DFT results

HiPr-amd adsorbed on Si-terminated CoSi2(111), HiPr-amd: N,N'-diisopropylacetamidine
functional: detailed balance with unit sticking on optB88-vdW//rev-vdW-DF2
remark: the same calculation in rev-vdW-DF2 missed its lab check on binding energies
base-10 logarithm of the desorption rate constant in s⁻¹ at 200 °C: 2.4
base-10 logarithm of the desorption rate constant in s⁻¹ at 300 °C: 5.3
base-10 logarithm of the desorption rate constant in s⁻¹ at 400 °C: 7.3

Ru(10-11) with adsorbed C₆H₆
functional: detailed balance with unit sticking on optB88-vdW//rev-vdW-DF2
remark: the same calculation in rev-vdW-DF2 missed its lab check on binding energies
base-10 logarithm of the desorption rate constant in s⁻¹ at 200 °C: -8.5
base-10 logarithm of the desorption rate constant in s⁻¹ at 300 °C: -4.0
base-10 logarithm of the desorption rate constant in s⁻¹ at 400 °C: -0.9

SiH₃F adsorbed on the (110) facet of Mo₃Si with Si as the terminating layer
functional: detailed balance with unit sticking on r2SCAN+rVV10//rev-vdW-DF2
remark: the same calculation in rev-vdW-DF2 missed its lab check on binding energies
base-10 logarithm of the desorption rate constant in s⁻¹ at 200 °C: -0.9
base-10 logarithm of the desorption rate constant in s⁻¹ at 300 °C: 2.2
base-10 logarithm of the desorption rate constant in s⁻¹ at 400 °C: 4.4

N₂ adsorbed on Si-terminated t-WSi₂(112)
functional: detailed balance with unit sticking on r2SCAN+rVV10//rev-vdW-DF2
remark: the same calculation in rev-vdW-DF2 missed its lab check on binding energies
base-10 logarithm of the desorption rate constant in s⁻¹ at 200 °C: 12.1
base-10 logarithm of the desorption rate constant in s⁻¹ at 300 °C: 12.1
base-10 logarithm of the desorption rate constant in s⁻¹ at 400 °C: 12.2

CO2 adsorbed on Si-terminated hexagonal MoSi2(10-11)
functional: detailed balance with unit sticking on r2SCAN+rVV10//rev-vdW-DF2
remark: the same calculation in rev-vdW-DF2 missed its lab check on binding energies
base-10 logarithm of the desorption rate constant in s⁻¹ at 200 °C: 9.5
base-10 logarithm of the desorption rate constant in s⁻¹ at 300 °C: 10.8
base-10 logarithm of the desorption rate constant in s⁻¹ at 400 °C: 11.6

Mo(110) with adsorbed BCl₃
functional: detailed balance with unit sticking on optB88-vdW//rev-vdW-DF2
remark: the same calculation in rev-vdW-DF2 missed its lab check on binding energies
base-10 logarithm of the desorption rate constant in s⁻¹ at 200 °C: -5.2
base-10 logarithm of the desorption rate constant in s⁻¹ at 300 °C: -1.5
base-10 logarithm of the desorption rate constant in s⁻¹ at 400 °C: 1.1

Ni(111) with adsorbed CH₃CHCH₂
functional: detailed balance with unit sticking on r2SCAN+rVV10//rev-vdW-DF2
remark: the same calculation in rev-vdW-DF2 missed its lab check on binding energies
base-10 logarithm of the desorption rate constant in s⁻¹ at 200 °C: 3.6
base-10 logarithm of the desorption rate constant in s⁻¹ at 300 °C: 6.0
base-10 logarithm of the desorption rate constant in s⁻¹ at 400 °C: 7.6

H₂O adsorbed on the silicon-terminated (021) face of the C49 polymorph of TiSi₂ (a axis shortest, b axis longest)
functional: detailed balance with unit sticking on rev-vdW-DF2
remark: this method missed its lab check on binding energies
base-10 logarithm of the desorption rate constant in s⁻¹ at 200 °C: 11.6
base-10 logarithm of the desorption rate constant in s⁻¹ at 300 °C: 12.1
base-10 logarithm of the desorption rate constant in s⁻¹ at 400 °C: 12.5

Zn(C2H5)(dmap) adsorbed on Cu(111), dmap: 1-dimethylamino-2-propoxide
functional: detailed balance with unit sticking on rev-vdW-DF2
remark: this method missed its lab check on binding energies
base-10 logarithm of the desorption rate constant in s⁻¹ at 200 °C: 2.4
base-10 logarithm of the desorption rate constant in s⁻¹ at 300 °C: 5.1
base-10 logarithm of the desorption rate constant in s⁻¹ at 400 °C: 6.9

W(110) with adsorbed CH₃CH₂CH₂CH₃
functional: detailed balance with unit sticking on r2SCAN+rVV10//rev-vdW-DF2
remark: the same calculation in rev-vdW-DF2 missed its lab check on binding energies
base-10 logarithm of the desorption rate constant in s⁻¹ at 200 °C: 9.6
base-10 logarithm of the desorption rate constant in s⁻¹ at 300 °C: 10.6
base-10 logarithm of the desorption rate constant in s⁻¹ at 400 °C: 11.3

Br(ads) on TiSi(210) (Si termination, cell axes b < c < a)
functional: detailed balance with unit sticking on rev-vdW-DF2
remark: this method missed its lab check on binding energies
base-10 logarithm of the desorption rate constant in s⁻¹ at 200 °C: -20.2
base-10 logarithm of the desorption rate constant in s⁻¹ at 300 °C: -14.3
base-10 logarithm of the desorption rate constant in s⁻¹ at 400 °C: -10.1

CO adsorbed on Mo/N-terminated β-Mo2N(001)
functional: detailed balance with unit sticking on r2SCAN+rVV10//rev-vdW-DF2
remark: the same calculation in rev-vdW-DF2 missed its lab check on binding energies
base-10 logarithm of the desorption rate constant in s⁻¹ at 200 °C: -6.2
base-10 logarithm of the desorption rate constant in s⁻¹ at 300 °C: -2.3
base-10 logarithm of the desorption rate constant in s⁻¹ at 400 °C: 0.4

cyclo[CH₂CH₂CH₂CHCH]/RuAl(100) adsorption system (Al-terminated surface)
functional: detailed balance with unit sticking on optB88-vdW//rev-vdW-DF2
remark: the same calculation in rev-vdW-DF2 missed its lab check on binding energies
base-10 logarithm of the desorption rate constant in s⁻¹ at 200 °C: 5.9
base-10 logarithm of the desorption rate constant in s⁻¹ at 300 °C: 8.0
base-10 logarithm of the desorption rate constant in s⁻¹ at 400 °C: 9.4

adsorbed AlHCl₂ on Al-terminated θ-CuAl₂(001)
functional: detailed balance with unit sticking on r2SCAN+rVV10//rev-vdW-DF2
remark: the same calculation in rev-vdW-DF2 missed its lab check on binding energies
base-10 logarithm of the desorption rate constant in s⁻¹ at 200 °C: -2.7
base-10 logarithm of the desorption rate constant in s⁻¹ at 300 °C: 0.6
base-10 logarithm of the desorption rate constant in s⁻¹ at 400 °C: 3.0

CH₃CCH(ads) on IrAl(110) with Al/Ir termination
functional: detailed balance with unit sticking on r2SCAN+rVV10//rev-vdW-DF2
remark: the same calculation in rev-vdW-DF2 missed its lab check on binding energies
base-10 logarithm of the desorption rate constant in s⁻¹ at 200 °C: -13.8
base-10 logarithm of the desorption rate constant in s⁻¹ at 300 °C: -8.3
base-10 logarithm of the desorption rate constant in s⁻¹ at 400 °C: -4.5

CH₃CCH(ads) on CoAl(110) with Al/Co termination
functional: detailed balance with unit sticking on r2SCAN+rVV10//rev-vdW-DF2
remark: the same calculation in rev-vdW-DF2 missed its lab check on binding energies; the slab's lower magnetic state isn't used
base-10 logarithm of the desorption rate constant in s⁻¹ at 200 °C: -17.2
base-10 logarithm of the desorption rate constant in s⁻¹ at 300 °C: -11.2
base-10 logarithm of the desorption rate constant in s⁻¹ at 400 °C: -6.9

Al(CH₃)I₂(ads) on Al₃Sc(111) with Al/Sc termination
functional: detailed balance with unit sticking on optB88-vdW//rev-vdW-DF2
remark: the same calculation in rev-vdW-DF2 missed its lab check on binding energies
base-10 logarithm of the desorption rate constant in s⁻¹ at 200 °C: -5.7
base-10 logarithm of the desorption rate constant in s⁻¹ at 300 °C: -1.7
base-10 logarithm of the desorption rate constant in s⁻¹ at 400 °C: 1.0

Rh(111) with adsorbed CH₃CCH
functional: detailed balance with unit sticking on rev-vdW-DF2
remark: this method missed its lab check on binding energies
base-10 logarithm of the desorption rate constant in s⁻¹ at 200 °C: -12.3
base-10 logarithm of the desorption rate constant in s⁻¹ at 300 °C: -7.2
base-10 logarithm of the desorption rate constant in s⁻¹ at 400 °C: -3.6

RuF₄ on CsCl-structured RuSi(110), mixed Ru/Si termination
functional: detailed balance with unit sticking on RPBE//rev-vdW-DF2
remark: the same calculation in rev-vdW-DF2 missed its lab check on binding energies
base-10 logarithm of the desorption rate constant in s⁻¹ at 200 °C: -4.6
base-10 logarithm of the desorption rate constant in s⁻¹ at 300 °C: -0.5
base-10 logarithm of the desorption rate constant in s⁻¹ at 400 °C: 2.3

Si-terminated HfSi(210) slab with SiBr₂I₂ adsorbed (bulk axes b < c < a)
functional: detailed balance with unit sticking on RPBE//rev-vdW-DF2
remark: the same calculation in rev-vdW-DF2 missed its lab check on binding energies; an adsorbate has partly split; some starts fell apart, so it may be short-lived
base-10 logarithm of the desorption rate constant in s⁻¹ at 200 °C: 3.8
base-10 logarithm of the desorption rate constant in s⁻¹ at 300 °C: 6.0
base-10 logarithm of the desorption rate constant in s⁻¹ at 400 °C: 7.5

CH₃NCH₂ adsorbed on the (110) facet of Al₃Ti with Al as the terminating layer
functional: detailed balance with unit sticking on rev-vdW-DF2
remark: this method missed its lab check on binding energies
base-10 logarithm of the desorption rate constant in s⁻¹ at 200 °C: 4.2
base-10 logarithm of the desorption rate constant in s⁻¹ at 300 °C: 6.6
base-10 logarithm of the desorption rate constant in s⁻¹ at 400 °C: 8.2

C₂H₄ adsorbed on the (111) facet of NiSi₂ with Si as the terminating layer
functional: detailed balance with unit sticking on optB88-vdW//rev-vdW-DF2
remark: the same calculation in rev-vdW-DF2 missed its lab check on binding energies
base-10 logarithm of the desorption rate constant in s⁻¹ at 200 °C: 5.3
base-10 logarithm of the desorption rate constant in s⁻¹ at 300 °C: 7.3
base-10 logarithm of the desorption rate constant in s⁻¹ at 400 °C: 8.7

RhF₃(ads) on RhAl(110) with Al/Rh termination
functional: detailed balance with unit sticking on r2SCAN+rVV10//rev-vdW-DF2
remark: the same calculation in rev-vdW-DF2 missed its lab check on binding energies; some starts fell apart, so it may be short-lived
base-10 logarithm of the desorption rate constant in s⁻¹ at 200 °C: -35.6
base-10 logarithm of the desorption rate constant in s⁻¹ at 300 °C: -26.2
base-10 logarithm of the desorption rate constant in s⁻¹ at 400 °C: -19.7

HCHO adsorbed on Al-terminated γ-TiAl(110)
functional: detailed balance with unit sticking on r2SCAN+rVV10//rev-vdW-DF2
remark: the same calculation in rev-vdW-DF2 missed its lab check on binding energies; the slab's lower magnetic state isn't used
base-10 logarithm of the desorption rate constant in s⁻¹ at 200 °C: -5.8
base-10 logarithm of the desorption rate constant in s⁻¹ at 300 °C: -1.8
base-10 logarithm of the desorption rate constant in s⁻¹ at 400 °C: 1.0